First-principles data

We ran HSE06 on CuRu<sub>4</sub>Ni<sub>3</sub> (P2/m, no. 10) and found that its calculated band gap is 0.00 eV.
When Pb<sub>4</sub>Sn<sub>2</sub>S<sub>2</sub>TeSe<sub>3</sub> (Amm2, no. 38) is calculated with HSE06 (remark: doubtful: the cells may differ in a second way, such as a distortion that only some of them made, so their differences needn't come from the stated change), the calculated band gap is 1.16 eV.